Task: estimate the transition-state theory on RPBE//r2SCAN+rVV10 result for the reaction SiH2* → Si* + H2(g) (elimination from an adsorbed fragment; the group's H leaves with one of its own H atoms) bridging neighbouring atoms of two dimers in one row (Si and Si) on otherwise hydrogen-covered silicon (001)-(2×1) surface (slab model with a 2.36 nm² lateral cell) (remark: not checked against measurements).
Answer: log10 of the rate constant in s⁻¹ at 400 °C 0.2, log10 of the rate constant in s⁻¹ at 600 °C 3.3, log10 of the rate constant in s⁻¹ at 800 °C 5.2 and log10 of the rate constant in s⁻¹ at 1000 °C 6.6

Q: What does r2SCAN with semicore states give for an In atom (bonded to 5 O at 2.09 to 2.19 Å) in non-crystalline InGaZnO$_{4}$ formed by cooling at 270 kelvin per picosecond (pristine, quenched model 7) (remark: such values missed their lab check, which had only other elements; a learned potential made the glass)?
A: The ¹¹⁵In quadrupolar coupling constant C_Q is 247 MHz.

Q: What does transition-state theory on HSE06-D3(BJ)//r2SCAN+rVV10 give for the reaction [C4H9S]* + MoCl5 → Cl* + [C4H9S]MoCl4 at a full inhibitor layer of butanethiol (bound by BuSH + OH* → C4H9S* + H2O; 5.6 per nm²) on OH-covered Cu$_{2}$O(100) (5.6 bridging OH per nm²), a model for native Cu oxide (surface cell area 1.43 nm², p = 10 Pa) (remark: not checked against measurements; a higher saddle may lie on the way; a surface atom is drawn up, over an unknown barrier; from a constrained structure, not a true saddle; includes a rearrangement of the surface; its electronic state is in doubt; the adsorbed precursor is ionized, so this holds only at about one per cell; the top may be a constrained point on the way into the layer; with estimated vibrations)?
A: The Arrhenius E$_{a}$ of the reaction from the adsorbed state at 400 °C is 2.33 eV and the log10 of the forward rate constant from the adsorbed state (s⁻¹) at 400 °C is -4.6.

Q: What does DFT-HSE06 give for a Si-site vacancy (V$_{\mathrm{Si}}$) in sinoite (Si$_{2}$N$_{2}$O) (charge -1, spin 1/2, about C1 symmetry, nucleus: Si with 2 O at 1.66 to 1.81 Å and 3 N at 1.81 to 2.01 Å, part of the defect, 3.55 Å from the atom with the most spin) (remark: this charge is never the stable one; the isotropic part lacks core polarization)?
A: The eigenvalue of A(²⁹Si) closest to zero is -0.26 MHz, the intermediate-magnitude principal value of the ²⁹Si hyperfine tensor is 0.62 MHz and the ²⁹Si HF tensor principal value A$_{ii}$ (largest in magnitude) is 0.71 MHz.

Task: estimate the DFT-HSE06 result for W interstitial migration in monoclinic HfO$_{2}$ (path: the lowest for long-range travel along one line, charge +2) (remark: a change of spin could lower the barrier; a rival form or path lies close; not checked against measurements).
Answer: lowest principal value of the migration dipole tensor, P$_{saddle}$ − ⟨P$_{ground}$⟩ with the ground state averaged over its orientations (positive when it dilates the lattice) 1.4 eV, intermediate principal value of the saddle-point elastic dipole tensor relative to the orientation-averaged ground state (positive = expansive) 11.3 eV and largest principal value of the saddle-point elastic dipole tensor relative to the orientationally averaged ground-state dipole tensor (positive for lattice expansion) 16.9 eV

Task: estimate the r2SCAN with HSE06 band edges result for N on the O site (N$_{\mathrm{O}}$) in B4 ZnO (Δμ$_{i}$ = 0 for all elements, relative to the elemental phases) (remark: not checked against measurements).
Answer: defect formation energy at mid-gap 4.76 eV and preferred defect charge q with the electron chemical potential at mid-gap 0.00 e

Task: estimate the DFT-r2SCAN result for an O atom (bonded to 1 In and 2 Ga; 3.18 Å from the defect) at an O vacancy (charge 0; the missing O was bonded to 3 Ga; nearest metals Ga at 1.6 Å, Ga at 1.7 Å, Ga at 2.4 Å, Ga at 2.8 Å and Ga at 3.2 Å) in amorphous oxide with a metal composition of In:Ga:Zn = 1:4:1 (remark: not checked against measurements; a learned potential made the glass; with the core hole its sign may differ).
Answer: O 1s binding energy shift in the initial-state approximation, relative to the O mean in the pristine film -0.47 eV and O 1s binding energy shift in the initial-state approximation, relative to the same atom without the defect -0.11 eV

Q: What does harmonic transition-state theory on RPBE//rev-vdW-DF2 give for the reaction RuCp2* + H* → Ru(Cp)* + CpH* on Ru(0001) (remark: the path may rise further; only an estimate, as no saddle converged)?
A: The log10 of the site-normalized forward rate constant in s⁻¹ at unit coverages, 200 °C is 4.9, the log10 of the site-normalized forward rate constant in s⁻¹ at unit coverages, 300 °C is 6.2, the log10 of the site-normalized forward rate constant in s⁻¹ at unit coverages, 400 °C is 7.1 and the lg(k$_{rev}$/s⁻¹) at 300 °C, site-normalised, unit coverages is -3.9.